At the HSE06 level, tetragonal Ca<sub>4</sub>PuS<sub>5</sub> [I4/mmm, tetragonal] shows a computed energy gap of 0.00 eV.
At the HSE06 level, triclinic OsHCl<sub>6</sub> [P-1, triclinic] shows a computed energy gap of 1.79 eV.
At the r2SCAN level, Ag5GaAl2 [Immm] shows an E<sub>f</sub> of 0.04 eV/atom.
At the r2SCAN level, orthorhombic Sc<sub>2</sub>NiSn<sub>6</sub> [Cmmm, orthorhombic] shows a resistivity × MFP, worst axis of 39.1 ×10⁻¹⁶ Ω m².
At the r²SCAN+rVV10 level, orthorhombic Cs<sub>2</sub>MnVS<sub>4</sub> [Fddd, orthorhombic] shows an average Bader volume of Cs of 38.1 Å3, an average Bader volume of Mn of 13.5 Å3, an average Bader volume of V of 10.0 Å3 and an average Bader volume of S of 34.8 Å3.
At the r²SCAN+rVV10 level, hexagonal niobium(IV) selenide [P-6m2, hexagonal] shows a volume dependence of the magnetic moment, ∂ln m/∂ln V of 1.17 and a bulk modulus under hydrostatic loading of 26.2 GPa. When NbSe2 (P63/mmc) is measured, the bulk modulus is 41 GPa.
At the r2SCAN level, tetragonal Sc<sub>4</sub>Mg [I4/mmm, tetragonal] shows an interband part of Im ε(ω) at a photon energy of 0.5 eV of 66, an interband part of Im ε(ω) at a photon energy of 0.75 eV of 47, an interband part of Im ε(ω) at a photon energy of 1 eV of 27, an interband part of Im ε(ω) at a photon energy of 1.25 eV of 21, an interband part of Im ε(ω) at a photon energy of 1.5 eV of 18 and an interband part of Im ε(ω) at a photon energy of 2 eV of 14.
At the r²SCAN+U level, monoclinic BaTiF<sub>5</sub> [C2/c, monoclinic] shows a ratio of bulk to shear moduli (K/G) of 3.76, a speed of longitudinal sound waves of 4.45 km/s, a transverse sound velocity of 1.97 km/s, a Debye-averaged speed of sound of 2.22 km/s, a Debye temperature (Θ<sub>D</sub>) of 250 K and an amorphous limit of the lattice thermal conductivity of 0.67 W/(m·K).